{"formula": "monoclinic Sn2AsPCl2", "sg": "Pm", "case": "2D sheet, thickness 1 layer", "xc": "r2SCAN+D3(BJ)", "remark": "doubtful", "ionization energy [eV]": 6.04}
{"formula": "Sr2NF (strontium nitride fluoride)", "case": "(11-20)-cut slab, t_film ≈ 8 Å, surface ∥ parent {110}_cubic, outermost F → Cl", "xc": "PBE+D3(BJ)", "ionization energy [eV]": 2.38}
{"formula": "hexagonal RuMoN2", "sg": "P6_3/mmc", "case": "(11-20) surface plane, film thickness 4.3 Å", "xc": "optB88-vdW", "electronic density of states near the Fermi level (within about 0.2 eV) [states/eV per atom]": 0.798}
{"formula": "monoclinic ReMo3S6Se2", "sg": "Cm", "case": "Mo_{i}⁰ defect, cell size N_atoms = 24", "xc": "PBE+D3(BJ)", "remark": "doubtful: the cells may differ in a second way, such as a distortion that only some of them made, so their differences needn't come from the stated change", "electronic density of states near the Fermi level (within about 0.4 eV) [states/eV per atom]": 0.342}
{"formula": "GaTe (gallium monotelluride)", "case": "2D sheet", "xc": "PBEsol+D3(BJ)", "calculated band gap [eV]": 1.54}
{"formula": "trigonal Pt2SnS3Se3", "sg": "P3m1", "xc": "B3LYP", "calculated widest band gap in the vicinity of the Fermi level [eV]": 1.446, "calculated energy separation between the highest filled and lowest empty states [eV]": 1.446}
{"formula": "tetragonal ordered BaHf0.5Zr0.5O3", "sg": "P4/mmm", "case": "V_{Zr}⁰ defect, cell size N_atoms = 40", "xc": "PBEsol", "remark": "doubtful", "total spin magnetic moment of the cell [μB]": 0.011, "maximum local spin moment [μB]": 0.001}
{"formula": "orthorhombic MgGeO2", "sg": "Pnma", "case": "(001) surface plane, film thickness 5.0 Å", "xc": "r2SCAN", "specific surface energy [J/m^2]": 0.49}
{"formula": "NbHfTe4", "sg": "P-6m2", "case": "neutral Te-on-Nb antisite, 24-atom cell, from the pure elements", "xc": "MACE-MPA-0 (machine-learned potential)", "remark": "doubtful: it includes the strain energy of another functional's geometry", "ΔE_f [eV]": 2.19}
{"formula": "monoclinic Hf2CN", "sg": "C2", "case": "S_{C} defect (site 3 of 3), sublattice concentration 1/9", "xc": "PBE", "lattice constant a [Å]": 5.663, "b lattice parameter [Å]": 9.823, "c-axis length [Å]": 5.661, "average nearest-neighbor distance at the 6-coordinate dopant site [Å]": 2.472, "relative change in volume per atom [%]": 2.156}
{"formula": "hcp hafnium metal", "xc": "PBE", "electronic density of states near the Fermi level (within about 0.4 eV) [states/eV per atom]": 0.854}
{"formula": "2H-WTe2", "sg": "P63/mmc", "case": "sheet, 3 layers", "xc": "optB88-vdW", "ionization energy [eV]": 4.65}